Simulation summary

trigonal Rh$_3$NiAl$_6$ (P3m1), (11$\bar{2}$0) slab, t$_{film}$ = 6.2 Å by HSE06 => theoretical E$_g$ 0.0 eV
Mg3Sc2Ru (P4/mmm) by r²SCAN+rVV10 => near-Fermi-level density of states (DOS, window half-width ≈ 0.4 eV) 0.417 states/eV per atom
orthorhombic Pt$_5$NiCu$_6$ (Immm), neutral Ni antisite on the Pt site (NiPt) (site 1 of 3), 36-atom supercell by WC => near-Fermi-level density of states (DOS, window half-width ≈ 0.4 eV) 1.277 states/eV per atom
tetragonal GdCuGa$_3$ (I4mm), (100) slab, t$_{film}$ = 8.2 Å by mBEEF (remark: doubtful: it includes the strain energy of another functional's geometry) => surface energy σ 1.2 J m-2
tetragonal Mg$_2$SnSiN$_4$ (I$\bar{4}$2m) by r²SCAN+rVV10 => enthalpy of formation -0.9 eV/atom
monoclinic Co$_6$AgCu (C2/m) by r²SCAN => near-Fermi-level density of states (DOS, window half-width ≈ 0.4 eV) 0.821 states/eV per atom, degree of spin polarisation around E$_F$ -69.74 %, maximum local spin moment 1.936 μB
orthorhombic Au$_2$Al (Pnma), (001) slab, t$_{film}$ = 8.9 Å by r²SCAN => surface energy σ 1.1 J m-2
rhombohedral ZnCdSn$_2$O$_6$ (R32) by PBEsol => enthalpy of formation -1.5 eV/atom
cubic Pd$_7$Ag (Fm$\bar{3}$m), neutral Ag antisite on the Pd site (AgPd) (next to 12 Pd), 32-atom simulation cell, Ag-rich chemical potentials by PBEsol (remark: doubtful) => formation energy 0.0 eV
orthorhombic In$_2$AlP$_3$ (Cmc2$_1$), (110) slab, t$_{film}$ = 11.9 Å by r²SCAN+rVV10 => surface energy σ 0.8 J m-2
trigonal Sr$_3$Cu$_2$Fe$_2$As$_4$ (P$\bar{3}$m1) by r²SCAN+rVV10 => near-Fermi-level density of states (DOS, window half-width ≈ 0.4 eV) 0.366 states/eV per atom, degree of spin polarisation around E$_F$ -23.43 %, maximum local spin moment 3.255 μB
BaCoSO (P21/m), La substituting for Ba, 1 in 8 by BEEF-vdW (remark: doubtful: it includes the strain energy of another functional's geometry) => energy of substitution -0.4 eV